First-principles data

With DFT (r2SCAN), we obtain for YO in R-3m a r2SCAN resistivity of a square wire of width 8 nm at room temperature, including any spin-orbit correction of 59.9 uOhm cm, an electron momentum relaxation time at room temperature (Drude model) of 27.5 fs, a ρph(77 K) from Ziman's formula (r2SCAN, with any SOC correction) of 6.57 uOhm cm, a r2SCAN plasma frequency of 2.08 eV, a d ln ρe-ph/dT at room temperature (r2SCAN, SOC-corrected where applicable) of 0.372 % per K and a ρ_max/ρ_min over directions (r2SCAN, SOC-corrected where applicable) of 12.33. Calculations on Sc2ZrN3 in P-3m1 with DFT (r2SCAN) yield a r2SCAN resistivity of a square wire of width 8 nm at room temperature, including any spin-orbit correction of 31.3 uOhm cm, a Drude relaxation time at room temperature (r2SCAN, with any spin-orbit correction) of 11.3 fs, a ρph(77 K) from Ziman's resistivity formula of 0.88 uOhm cm, a Drude plasma energy at the r2SCAN level, with any correction for the spin-orbit interaction of 4.91 eV, a d ln ρe-ph/dT at room temperature (r2SCAN, SOC-corrected where applicable) of 0.482 % per K and a ρ_max/ρ_min over directions (r2SCAN, SOC-corrected where applicable) of 2.06. With DFT (r2SCAN), we obtain for SrCa2Ga2Si2 in Immm a r2SCAN resistivity of a square wire of width 8 nm at room temperature, including any spin-orbit correction of 45.7 uOhm cm, a Drude relaxation time at room temperature (r2SCAN, with any spin-orbit correction) of 14.7 fs, a ρph(77 K) from Ziman's formula (r2SCAN, with any SOC correction) of 7.61 uOhm cm, a Drude plasma energy at the r2SCAN level, with any correction for the spin-orbit interaction of 2.70 eV, a d ln ρe-ph/dT at room temperature (r2SCAN, SOC-corrected where applicable) of 0.361 % per K and a ratio of the resistivity along the least conductive direction to that along the most conductive of 8.60. Calculations on VRh2 in Pnma with DFT (r2SCAN) yield a r2SCAN resistivity of a square wire of width 8 nm at room temperature, including any spin-orbit correction of 71.4 uOhm cm, a Drude relaxation time at room temperature (r2SCAN, with any spin-orbit correction) of 7.3 fs, a ρph(77 K) from Ziman's formula (r2SCAN, with any SOC correction) of 12.17 uOhm cm, a Drude plasma energy at the r2SCAN level, with any correction for the spin-orbit interaction of 2.97 eV, a temperature coefficient of the phonon-limited resistivity at room temperature of 0.361 % per K and a ρ_max/ρ_min over directions (r2SCAN, SOC-corrected where applicable) of 1.53. With DFT (r2SCAN), we obtain for monoclinic zirconium niobium carbide Zr3NbC in C2/m, no. 12 a r2SCAN resistivity of a square wire of width 8 nm at room temperature, including any spin-orbit correction of 108.3 uOhm cm, a Drude relaxation time at room temperature (r2SCAN, with any spin-orbit correction) of 9.5 fs, a ρph(77 K) from Ziman's formula (r2SCAN, with any SOC correction) of 14.05 uOhm cm, a Drude plasma energy at the r2SCAN level, with any correction for the spin-orbit interaction of 2.39 eV, a d ln ρe-ph/dT at room temperature (r2SCAN, SOC-corrected where applicable) of 0.373 % per K and a ρ_max/ρ_min over directions (r2SCAN, SOC-corrected where applicable) of 1.31. Calculations on rhombohedral zirconium nitride Zr3N2 in R-3c, no. 167 with DFT (r2SCAN) yield a r2SCAN resistivity of a square wire of width 8 nm at room temperature, including any spin-orbit correction of 42.0 uOhm cm, a Drude relaxation time at room temperature (r2SCAN, with any spin-orbit correction) of 11.6 fs, a ρph(77 K) from Ziman's resistivity formula of 4.46 uOhm cm, a Drude plasma energy at the r2SCAN level, with any correction for the spin-orbit interaction of 3.08 eV, a d ln ρe-ph/dT at room temperature (r2SCAN, SOC-corrected where applicable) of 0.415 % per K and a ρ_max/ρ_min over directions (r2SCAN, SOC-corrected where applicable) of 1.87. With DFT (r2SCAN), we obtain for orthorhombic Sr-Mg-Ag compound SrMgAg2 in Pna21, no. 33 (spin-orbit: if heavy) a r2SCAN resistivity of a square wire of width 8 nm at room temperature, including any spin-orbit correction of 35.9 uOhm cm. Calculations on rhombohedral yttrium scandium sulfide YScS2 in R-3m, no. 166 with DFT (r2SCAN) yield a r2SCAN resistivity of a square wire of width 8 nm at room temperature, including any spin-orbit correction of 42.6 uOhm cm, a Drude relaxation time at room temperature (r2SCAN, with any spin-orbit correction) of 4.0 fs, a ρph(77 K) from Ziman's formula (r2SCAN, with any SOC correction) of 5.26 uOhm cm, a Drude plasma energy at the r2SCAN level, with any correction for the spin-orbit interaction of 6.28 eV, a temperature coefficient of the phonon-limited resistivity at room temperature of 0.358 % per K and a ρ_max/ρ_min over directions (r2SCAN, SOC-corrected where applicable) of 1.06. Calculations on orthorhombic magnesium zirconium oxide MgZr3O in Cmcm, no. 63 with DFT (r2SCAN) yield a r2SCAN resistivity of a square wire of width 8 nm at room temperature, including any spin-orbit correction of 37.6 uOhm cm, a Drude relaxation time at room temperature (r2SCAN, with any spin-orbit correction) of 10.9 fs, a ρph(77 K) from Ziman's formula (r2SCAN, with any SOC correction) of 7.29 uOhm cm, a Drude plasma energy at the r2SCAN level, with any correction for the spin-orbit interaction of 2.91 eV, a temperature coefficient of the phonon-limited resistivity at room temperature of 0.380 % per K and a ρ_max/ρ_min over directions (r2SCAN, SOC-corrected where applicable) of 4.80. With DFT (r2SCAN), we obtain for rhombohedral yttrium nitride Y4N3 in R-3m, no. 166 a r2SCAN resistivity of a square wire of width 8 nm at room temperature, including any spin-orbit correction of 42.5 uOhm cm, a Drude relaxation time at room temperature (r2SCAN, with any spin-orbit correction) of 20.4 fs, a ρph(77 K) from Ziman's resistivity formula of 2.26 uOhm cm, a Drude plasma energy at the r2SCAN level, with any correction for the spin-orbit interaction of 2.84 eV, a d ln ρe-ph/dT at room temperature (r2SCAN, SOC-corrected where applicable) of 0.437 % per K and a ρ_max/ρ_min over directions (r2SCAN, SOC-corrected where applicable) of 6.02. Calculations on orthorhombic La4P3Se in Cmmm, no. 65 with DFT (r2SCAN) yield a r2SCAN resistivity of a square wire of width 8 nm at room temperature, including any spin-orbit correction of 49.9 uOhm cm, a Drude relaxation time at room temperature (r2SCAN, with any spin-orbit correction) of 19.2 fs, a ρph(77 K) from Ziman's formula (r2SCAN, with any SOC correction) of 3.17 uOhm cm, a Drude plasma energy at the r2SCAN level, with any correction for the spin-orbit interaction of 3.33 eV, a d ln ρe-ph/dT at room temperature (r2SCAN, SOC-corrected where applicable) of 0.371 % per K and a ratio of the resistivity along the least conductive direction to that along the most conductive of 1.08. With DFT (r2SCAN), we obtain for monoclinic Sc5AsS5 in C2/m, no. 12 a r2SCAN resistivity of a square wire of width 8 nm at room temperature, including any spin-orbit correction of 35.9 uOhm cm, a Drude relaxation time at room temperature (r2SCAN, with any spin-orbit correction) of 14.0 fs, a ρph(77 K) from Ziman's resistivity formula of 2.45 uOhm cm, a Drude plasma energy at the r2SCAN level, with any correction for the spin-orbit interaction of 3.70 eV, a d ln ρe-ph/dT at room temperature (r2SCAN, SOC-corrected where applicable) of 0.394 % per K and a ρ_max/ρ_min over directions (r2SCAN, SOC-corrected where applicable) of 1.45. Calculations on Nb4GaC2 in Cmcm with DFT (r2SCAN) yield a r2SCAN resistivity of a square wire of width 8 nm at room temperature, including any spin-orbit correction of 49.7 uOhm cm, an electron momentum relaxation time at room temperature (Drude model) of 10.2 fs, a ρph(77 K) from Ziman's formula (r2SCAN, with any SOC correction) of 5.20 uOhm cm, a r2SCAN plasma frequency of 3.28 eV, a d ln ρe-ph/dT at room temperature (r2SCAN, SOC-corrected where applicable) of 0.407 % per K and a ρ_max/ρ_min over directions (r2SCAN, SOC-corrected where applicable) of 2.16. With DFT (r2SCAN), we obtain for monoclinic scandium titanium nitride ScTi5N4 in C2/m, no. 12 a r2SCAN resistivity of a square wire of width 8 nm at room temperature, including any spin-orbit correction of 30.8 uOhm cm, a Drude relaxation time at room temperature (r2SCAN, with any spin-orbit correction) of 13.1 fs, a ρph(77 K) from Ziman's formula (r2SCAN, with any SOC correction) of 2.91 uOhm cm, a Drude plasma energy at the r2SCAN level, with any correction for the spin-orbit interaction of 3.06 eV, a d ln ρe-ph/dT at room temperature (r2SCAN, SOC-corrected where applicable) of 0.451 % per K and a ρ_max/ρ_min over directions (r2SCAN, SOC-corrected where applicable) of 3.44. Calculations on hexagonal molybdenum nitride MoN in P63/mmc, no. 194 with DFT (r2SCAN) yield a r2SCAN resistivity of a square wire of width 8 nm at room temperature, including any spin-orbit correction of 19.4 uOhm cm, a Drude relaxation time at room temperature (r2SCAN, with any spin-orbit correction) of 5.6 fs, a ρph(77 K) from Ziman's formula (r2SCAN, with any SOC correction) of 2.18 uOhm cm, a r2SCAN plasma frequency of 6.83 eV, a d ln ρe-ph/dT at room temperature (r2SCAN, SOC-corrected where applicable) of 0.406 % per K and a ρ_max/ρ_min over directions (r2SCAN, SOC-corrected where applicable) of 4.12. With DFT (r2SCAN), we obtain for tetragonal Sc4GeSe3 in I4/mmm, no. 139 a r2SCAN resistivity of a square wire of width 8 nm at room temperature, including any spin-orbit correction of 34.5 uOhm cm, a Drude relaxation time at room temperature (r2SCAN, with any spin-orbit correction) of 11.4 fs, a ρph(77 K) from Ziman's formula (r2SCAN, with any SOC correction) of 3.08 uOhm cm, a Drude plasma energy at the r2SCAN level, with any correction for the spin-orbit interaction of 4.22 eV, a d ln ρe-ph/dT at room temperature (r2SCAN, SOC-corrected where applicable) of 0.372 % per K and a ratio of the resistivity along the least conductive direction to that along the most conductive of 1.33.